* gas-phase oxidative addition of GeH₄ to PtCl₂(CO) to form PtH(GeH₃)Cl₂(CO): PW6B95-D3(BJ) on a saddle from the learned potential OrbMol-v2 (remark: not checked against measurements; DFT didn't confirm this saddle) electronic energy of the transition state for step 2 of 2 on the singlet pathway relative to the separated reactants -93.3 kJ mol⁻¹
* bimolecular gas-phase exchange RuOF$_{4}$ + GeH$_{4}$ → RuH(O)F$_{3}$ + GeH$_{3}$F: ωB97M-V on a saddle from the learned potential OrbMol-v2 (remark: not checked against measurements; DFT didn't confirm this saddle) electronic energy of the singlet transition state relative to the separated reactants 30.9 kJ mol⁻¹